Computed values

Within TASK, C$_{4}$H$_{5}$BrClN$_{3}$ (space group P-1, no. 2) is found to have a calculated band gap of 3.13 eV. GaNi$_{4}$Zr$_{2}$Sb (space group P-3m1, no. 164) (-2% strain applied along the [1-100] axis) was studied in r2SCAN meta-GGA, where its density of states within about 0.2 eV of the Fermi level equals 0.501 states/eV per atom, its energy relative to the unstrained cell equals 3.925 meV/atom and its uniaxial stress, positive in tension equals -4.135 GPa. MoHgF$_{6}$ (space group R-3m, no. 166) was studied in r2SCAN+rVV10, where its median energy of the optical transitions equals 0.936 eV. NiPd$_{5}$ (space group C2/m, no. 12) was studied in PET-OMat-S (machine-learned potential) (remark: without LO-TO splitting), where its highest zone-center phonon equals 225 cm-1.